1. hydrogen-covered Si0.5Ge0.5 (001) surface with 2×1 periodicity, apart from the reaction site, with in-plane lattice constrained to silicon (ε = −2.0%), reaction SiH2Cl2(g) → SiH2Cl* + Cl* (dissociative adsorption) at the two atoms of one dimer (bare Ge and bare Ge), 2.36 nm² surface cell: rev-vdW-DF2//r²SCAN+rVV10 (remark: r2SCAN+rVV10 missed its lab check on barriers; one random arrangement of the alloy) activation barrier relative to the adsorbed state 0.53 eV, saddle-point energy relative to the separated reactants 0.11 eV, reverse barrier height Eb,rev 1.38 eV, overall kinetic barrier (largest cumulative energy climb between any state and a later one) 0.53 eV
2. H-covered Ge(111), reaction Si3H8(g) + H* → SiH3* + Si2H6(g) (exchange with a surface group; the two bonds swap partners) at a surface Ge atom, 1.25 nm² cell: HSE06-D3(BJ)//r²SCAN+rVV10 (remark: not checked against measurements) activation barrier relative to the adsorbed state 2.10 eV, saddle-point energy relative to the separated reactants 1.59 eV, reverse activation barrier measured from the adsorbed final state 2.39 eV, effective energy barrier including the desorption step (largest climb from any state to any later state) 2.10 eV
3. Si(111), with one H on each top Si atom, reaction Si-H* + AlMe2(OiPr) → Si-AlMe(OiPr)* + CH4 (ligand exchange on a hydrogen-ended surface), 1.15 nm² cell: HSE06-D3(BJ)//r²SCAN+rVV10 with a ωB97M-V cluster correction (remark: not checked against measurements) energy barrier relative to the adsorbed reactants 1.49 eV, relative energy of the TS (separated reactants = 0) 0.91 eV, E(TS) − E(adsorbed products) 1.79 eV, overall Ea (max. rise from any state to a later state, incl. desorption) 1.49 eV
4. non-crystalline Al2O3 with 7.2 surface OH groups per square nanometer, reaction imidazole → N2C3H3* + H* (by N-H scission), 1.11 nm² supercell: rev-vdW-DF2//r²SCAN+rVV10 (remark: r2SCAN+rVV10 missed its lab check on barriers; one patch of a glass that a learned potential made; the slab has a lower form) activation energy from the adsorbed state 1.81 eV, ETS − E(separated reactants) 0.36 eV
5. clean tungsten (110) surface, reaction C6H6N* + H2 → aniline + H* at a full inhibitor layer of aniline (bound by aniline → C6H6N* + ½ H2; 2.0 per nm²), 1.48 nm² supercell: rev-vdW-DF2//r²SCAN+rVV10 (remark: r2SCAN+rVV10 missed its lab check on layers' densities and losses; a barrierless path may exist; includes a rearrangement of the surface; the adsorbed molecule has a nearly broken bond; the saddle covers only part of the step) activation energy from the adsorbed state 0.20 eV
6. amorphous Si3N4 with 4.3 NH2 and 4.3 NH per nm², reaction N-H* + Mo(NtBu)2(NMe2)2 → N-Mo(NtBu)2(NMe2)* + HNMe2 (Mo(NtBu)2(NMe2)2 = bis(tert-butylimido)bis(dimethylamido)molybdenum) at a full inhibitor layer of acetic acid (bound by AcOH + NH2* → C2H3O2* + NH3; 4.3 per nm²), 1.16 nm² cell: optB88-vdW//r²SCAN+rVV10 (remark: not checked against measurements; an unconfirmed saddle; crowded by its periodic images; its edge-sharing tetrahedra may be unusually reactive; one patch of a glass that a learned potential made; the slab has a lower form) activation energy from the adsorbed state 2.22 eV
7. amorphous SiO2 slab with 4.1 Si-bound CH3 groups per nm² of surface, etch step (*O)2Si(CH3)2 + HCl(g) → (*O)SiCl(CH3)2 + *OH (HCl breaking the Si-O back bond), cleavage of the 1.65 Å bond of the Si initially coordinated by O at 1.64 and 1.65 Å and C at 1.84 and 1.85 Å, cell area 1.45 nm²: r²SCAN+rVV10 (remark: this method missed its lab check on barriers; may include the release of crowding strain; one patch of a glass that a learned potential made; one site of one small amorphous model) activation barrier relative to the adsorbed reactants 1.38 eV, relative TS energy (separated reactants = 0) 1.06 eV, back-reaction barrier 0.69 eV
8. Ge(001)-(2×1) with no spectator adsorbates around the reaction site, reaction Cl* + H* → HCl(g) (recombinative desorption) at the two atoms of one dimer (Ge-Cl and Sn-H), 2.56 nm² surface cell: r²SCAN+rVV10 (remark: this method missed its lab check on barriers) activation energy Ea 1.44 eV, reverse activation barrier measured from the adsorbed final state 0.18 eV, effective energy barrier including the desorption step (largest climb from any state to any later state) 1.56 eV
9. H-precovered 4H-SiC(000-1) surface with bilayer steps, bare only where the reaction needs open sites, reaction C2H2(g) → C2H2* (addition to dangling bonds; one C atom bonds to the bare site) at a bare Si atom at a step's edge, neighbouring Si atom carrying H, lateral cell area 2.62 nm²: rev-vdW-DF2//r²SCAN+rVV10 (remark: r2SCAN+rVV10 missed its lab check on barriers; a lower path may exist) activation barrier relative to the adsorbed state 0.11 eV, saddle-point energy relative to the separated reactants -0.12 eV, reverse barrier height Eb,rev 0.96 eV, overall kinetic barrier (largest cumulative energy climb between any state and a later one) 0.11 eV
10. Rh(111) with 1.0 Br per nm² on its terrace, etch step *RhBr + *Br → RhBr2(g) (the Rh is an adatom, and takes Br from the terrace), 0.99 nm² cell: RPBE//r²SCAN+rVV10 (remark: not checked against measurements; its electronic state is in doubt; r2SCAN+rVV10's magnetism here may be an artefact; the saddle may be that of another motion) energy barrier 0.18 eV, reverse reaction barrier with the products still adsorbed 0.41 eV
11. otherwise H-covered GaN(0001), strained by −3.0% in its plane, reaction NH2* + H* → NH3(g) (recombinative desorption) at two neighbouring top atoms (Ga-NH2 and Ga-H), H on three top atoms in four, 0.99 nm² cell: r²SCAN+rVV10 (remark: this method missed its lab check on barriers; the surface rearranged as it relaxed) activation energy Ea 1.76 eV, reverse activation barrier measured from the adsorbed final state 0.40 eV, effective energy barrier including the desorption step (largest climb from any state to any later state) 2.99 eV
12. non-crystalline InGaZnO4 with 6.9 surface OH per nm², reaction O-H* + Ti(NMe2)4 → O-Ti(NMe2)3* + HNMe2 (first ligand exchange), 1.16 nm² surface cell: rev-vdW-DF2//r²SCAN+rVV10 (remark: r2SCAN+rVV10 missed its lab check on barriers; a barrierless path may exist; one patch of a glass that a learned potential made; other bonds change too) Ea (relative to the path's starting point) 0.00 eV, saddle-point energy relative to the separated reactants -1.79 eV, reverse activation barrier measured from the adsorbed final state 0.71 eV, effective energy barrier including the desorption step (largest climb from any state to any later state) 0.50 eV